Computed values

r2SCAN run on BaCoH8Mg2 (space group P-3m1, no. 164) finished: interband contribution to ε2 at 3 eV = 0.46, interband contribution to ε2 at 5 eV = 2.0
r2SCAN run on alpha-CaGe2 finished: interband contribution to ε2 at 0.5 eV = 0.78, interband contribution to ε2 at 0.75 eV = 1.3, interband contribution to ε2 at 1 eV = 2.6, interband contribution to ε2 at 1.25 eV = 4.6, interband contribution to ε2 at 1.5 eV = 6.5, interband contribution to ε2 at 2 eV = 12